Calculated properties

[LC-ωPBE-D3(BJ)/SMD//B3LYP-D4] the aqueous cleavage of the Si-N bond of Si(NH2)F2-NH2 (a cluster model of silicon nitride) by HF with H3O⁺, 3 further explicit waters, etchant at 1 mol/L, its parts already together, associative path (remark: this method missed its lab check; in ωB97M-V/SMD it lies below a neighboring minimum, so is no barrier from that side): free energy of TS1 (Si–F formation with H transfer) relative to the isolated reactants at 25 °C = 14.8 kJ/mol, Gibbs free energy of the second transition state (H transfer) relative to the separated reactants at 25 °C = -61.0 kJ/mol, fourth transition-state free energy with respect to infinitely separated reactants (hydrogen transfer, 25 °C) = -127.9 kJ/mol
[r²SCAN] In2O3 (amorphous), In atom (bonded to 6 O; to 5 O without the defect; 3.98 Å from the defect) at an O vacancy holding one H (charge -1; as H on metal; the missing O was bonded to 3 In; nearest metals In at 2.1 Å, In at 2.4 Å, In at 2.5 Å, In at 3.2 Å and In at 3.6 Å) (remark: not checked against measurements; a learned potential made the glass; it may ionize in a larger cell; metals trap two of the electrons, and in HSE06 such forms are almost never as stable as charge +1; includes a lasting rearrangement of the glass; without the cell's charged background, about 0.2 eV higher per unit of positive charge; with the core hole its sign may differ): initial-state In 1s core-level shift (CLS) from the mean In binding energy in the defect-free film = 0.17 eV, In 1s binding energy shift in the initial-state approximation, relative to the same atom without the defect = -0.04 eV
[ωB97M-V//ωB97X-D3(BJ)] reaction RhBr3(g) + e⁻ → RhBr2⁻(g) + Br(g) (remark: not checked against measurements; a ground state's spin is unsure): 0 K thermochemical threshold energy = -1.98 eV
[r²SCAN with semicore states] amorphous indium gallium zinc oxide with an atomic ratio of In:Ga:Zn = 1:3:6, O atom (bonded to 2 Ga and 2 Zn at 1.89 to 2.11 Å), quenched, defect-free, sample ID 1 (remark: such values missed their lab check; a learned potential made the glass): ¹⁷O quadrupole coupling C_Q (eQV_zz/h) = -2.61 MHz
[rev-vdW-DF2//r²SCAN+rVV10] Ru(0001) with 1.0 F per nm² on its terrace, etch step *RuO3 + *F → RuO3F(g) (the Ru is an adatom, and takes F from the terrace), 1.01 nm² cell (remark: not checked against measurements; other bonds change too; the open-shell product is less sure): overall barrier including desorption (largest rise from any state to a later one) = 5.38 eV
[r²SCAN ΔSCF on r²SCAN+rVV10 geometries] (100)-oriented Si0.5Ge0.5 in the 2×1 dimer reconstruction with one chemisorbed H at every dimer atom, Cl atom (in ClMoO2; bonded to Mo) of the adsorbed product of the step Si-H* + MoO2Cl2 → Si-MoO2Cl* + HCl, adsorbed at an areal density of 0.82/nm² (remark: its lab check passed, but had no case like this; one random arrangement of the alloy; the product may have lower forms; less sure, as electrons probably drifted into a level that the hole pulls down): Cl 2p3/2 XPS binding energy referred to the vacuum level of the surface before adsorption and calibrated to a single measured peak = 203.78 eV
[r²SCAN+rVV10 + transition-state theory with a kT/h prefactor] regular Si–Si bond near the Si(001)/SiO2 interface, 0.2 Å into the amorphous SiO2 from interface 2, total charge 0, reaction: Si-Si + HF → Si-F + H-Si (remark: one path at one site in one model; not checked against measurements): log10 of the ZPE-corrected forward rate constant in s⁻¹ at 125 °C = 3.9, log10 of the ZPE-corrected forward rate constant in s⁻¹ at 400 °C = 7.8, log10(k_rev/s⁻¹) with zero-point energy correction at 125 °C = -12.6, log10(k_rev/s⁻¹) with zero-point energy correction at 400 °C = -1.9
[r²SCAN+rVV10//rev-vdW-DF2] reaction ZrCl4* + H* → ZrCl3* + HCl* on Si-terminated ZrSi2(021) (axes c < a < b) (remark: the same calculation in rev-vdW-DF2 missed its lab check; the saddle is mainly another motion than the bond's breaking): activation energy E_a (reference: reactants adsorbed separately) = 1.54 eV